{"formula": "La2Au6In", "sg": "P-3m1", "xc": "r²SCAN", "interband ε2 (3 eV)": 5.8, "interband ε2 (5 eV)": 7.8}
{"formula": "CoPt6Cu", "sg": "Fm-3m, No. 225", "xc": "r²SCAN", "interband ε2 (3 eV)": 12, "interband ε2 (5 eV)": 4.9}
{"formula": "Ag6Ga", "sg": "R-3m, No. 166", "xc": "r²SCAN", "interband ε2 (3 eV)": 5.5, "interband ε2 (5 eV)": 3.7}
{"formula": "Pd2Cu3Ag", "sg": "P4/mmm, No. 123", "xc": "r²SCAN", "interband ε2 (3 eV)": 9.1, "interband ε2 (5 eV)": 4.9}
{"formula": "ScPtAl4Ge2", "sg": "R-3m, No. 166", "xc": "r²SCAN", "interband ε2 (3 eV)": 13, "interband ε2 (5 eV)": 12}
{"formula": "Rh3Ir2Pt3", "sg": "Immm, No. 71", "xc": "r²SCAN", "interband ε2 (0.5 eV)": 216, "interband ε2 (0.75 eV)": 89, "interband ε2 (1 eV)": 59, "interband ε2 (1.25 eV)": 47, "interband ε2 (1.5 eV)": 39, "interband ε2 (2 eV)": 28}
{"formula": "LaIrPtP2", "sg": "P4/nmm, No. 129", "xc": "r²SCAN", "interband ε2 (3 eV)": 11, "interband ε2 (5 eV)": 9.4}
{"formula": "copper cobalt sulfide", "sg": "Fd-3m, No. 227", "xc": "r²SCAN", "interband ε2 (0.5 eV)": 40, "interband ε2 (0.75 eV)": 12, "interband ε2 (1 eV)": 3.0, "interband ε2 (1.25 eV)": 7.7, "interband ε2 (1.5 eV)": 11, "interband ε2 (2 eV)": 16}